DFT results

Q: What does rev-vdW-DF2//r²SCAN+rVV10 give for the etch step (*O)3Si(OCH3) + HCl(g) → (*O)3SiCl + CH3OH(g) (HCl replacing OCH3) on α-cristobalite SiO2(101) with 4.9 single silanols per nm² (1.63 nm² cell) (remark: not checked against measurements)?
A: The adsorption energy E_ads before reaction (negative = exothermic) is -0.45 eV, the energy of the separated products relative to the separated reactants is 0.24 eV, the reaction energy from separated reactants to adsorbed products is -0.05 eV and the energy required to desorb the volatile reaction product is 0.28 eV.

Task: estimate the r2SCAN meta-GGA result for a substitutional S impurity at the C site neighboring an interstitial H atom in 4H-SiC (4H polytype, charge +1, Cs symmetry, local vibrational mode: the highest of 3, mainly a stretch of Si-H).
Answer: wave number within the harmonic approximation 2171 cm^-1 and harmonic wavenumber with deuterium substituted for the hydrogen atom of the defect 1553 cm^-1

Task: estimate the transition-state theory on rev-vdW-DF2//r²SCAN+rVV10 result for the reaction O-H* + HfCp(NMe2)3 → O-Hf(C5H5)(NMe2)2* + HNMe2 (HfCp(NMe2)3 = (cyclopentadienyl)tris(dimethylamido)hafnium) on amorphous HfO2 film surface with an areal OH density of 6.7/nm² (1.19 nm² cell, gas at 10 Pa) (remark: this method missed its lab check on sticking probabilities; a lower path may exist; includes a rearrangement of the surface; one patch of a glass that a learned potential made).
Answer: log10 of the net rate per site in s⁻¹ at 150 °C, ignoring competing reactions 4.1, log10 of the net rate per site in s⁻¹ at 250 °C, ignoring competing reactions 4.1, log10 of the net rate per site in s⁻¹ at 350 °C, ignoring competing reactions 3.7 and log10 of the net rate per site in s⁻¹ at 450 °C, ignoring competing reactions 2.5

Task: estimate the LAK on r²SCAN geometries result for an O atom (bonded to 1 In, 1 Ga and 1 Zn; 2.98 Å from the defect) at an O vacancy (charge 0; the missing O was bonded to 2 In, 1 Ga and 1 Zn; nearest metals Ga at 1.4 Å, In at 2.0 Å, Zn at 2.5 Å, In at 2.7 Å and Zn at 3.2 Å) in glassy InGaZnO4 (remark: such values missed their lab check; a learned potential made the glass).
Answer: ¹⁷O quadrupolar coupling constant C_Q 5.13 MHz

Task: estimate the optB88-vdW//r²SCAN+rVV10 result for the reaction [C2H3N3]* + Ru(tmm)(CO)3 → [C2H3N3]Ru(tmm)(CO)2* + CO (Ru(tmm)(CO)3 = tricarbonyl(trimethylenemethane)ruthenium) at a full inhibitor layer of 1,2,4-triazole (bound by triazole → C2H3N3*; 3.8 per nm²) on pristine Ru(0001) (1.57 nm² cell) (remark: not checked against measurements; from a constrained structure, not a true saddle).
Answer: saddle-point energy relative to the isolated reactants 0.92 eV and activation barrier from the adsorbed state 1.70 eV

Q: What does DD-r²SCAN give for an interstitial W atom in wurtzite GaN in P63mc, no. 186 (net spin 2 μB at charge +2 and 1 μB at charge +1, in a metastable form at charge +2) (remark: such values missed their lab check)?
A: The Franck–Condon relaxation energy in charge state +2 after a vertical transition from charge state +1 is 1.28 eV, the Huang–Rhys factor in charge state +2, starting from the geometry of charge state +1 is 54, the 1D effective phonon energy ħΩ, charge +2, +2/+1 CCD is 22 meV, the Franck–Condon relaxation energy in charge state +1 after a vertical transition from charge state +2 is 0.78 eV, the Huang–Rhys factor in charge state +1, starting from the geometry of charge state +2 is 35 and the 1D effective phonon energy ħΩ, charge +1, +2/+1 CCD is 19 meV.

Q: What does RPBE//r²SCAN+rVV10 give for the reaction PH3(g) → PH2* + H* (dissociative adsorption) at two neighbouring top atoms (bare Si and bare Si) on Si(111) with H termination away from the reaction site (1.15 nm² cell) (remark: not checked against measurements)?
A: The E_ads before reaction (negative = bound) is -0.63 eV and the reaction energy ΔE, separated reactants → product is -2.15 eV.

Task: estimate the ωB97M-V//PBE0-D3(BJ) result for the gas-phase reaction Cr(CO)3 → Cr(CO)2 + CO (remark: this method missed its lab check; a ground state's spin is unsure).
Answer: bond-breaking enthalpy at 298 K 114.6 kJ/mol, reaction Gibbs free energy at 298 K and 1 bar 76 kJ/mol, reaction Gibbs free energy at 500 K and 1 bar 50 kJ/mol and reaction Gibbs free energy at 700 K and 1 bar 23 kJ/mol

Q: What does RPBE//r²SCAN+rVV10 give for the reaction WF6 → WF5* + F* (dissociative adsorption) on (2×1)-O/Mo(110) with 1/2 ML of O at 3-fold sites (1.12 nm² cell) (remark: not checked against measurements; other bonds change too)?
A: The reaction energy ΔE, separated reactants → product is 0.45 eV.